Computed values

- gaseous Fe(C2Me2)(CO)3, name: (2-butyne)tricarbonyliron: r²SCAN-D4//ωB97X-D3(BJ) (remark: not checked against measurements; a ground state's spin is unsure) AIE 8.01 eV